PET-OMat-S (machine-learned potential) predicts that ordered Ta0.25Nb0.75B (space group Pm-3m) has a bulk elastic modulus of 228 GPa. SevenNet-0 (machine-learned potential) predicts that MnSb2 (space group Pa-3) has a bulk elastic modulus of 55 GPa. PET-OMat-S (machine-learned potential) predicts that W7Mo5 (space group C2/m) has a bulk elastic modulus of 275 GPa. PET-OMAD-S (machine-learned potential) gives Rh4Pt5 (space group I4/mmm) a bulk elastic modulus of 271 GPa. MACE-MPA-0 (machine-learned potential) predicts that Fe2Pd4Ni5 (space group C2/m) has a bulk elastic modulus of 185 GPa. MACE-MPA-0 (machine-learned potential) predicts that NiPS (space group Pca2_1) has a bulk elastic modulus of 112 GPa. SevenNet-0 (machine-learned potential) predicts that Ba4In4As3P (space group Pm) has a bulk elastic modulus of 29 GPa. PET-OMat-S (machine-learned potential) predicts that Ti6HfCN6 (space group R3m) has a bulk elastic modulus of 263 GPa.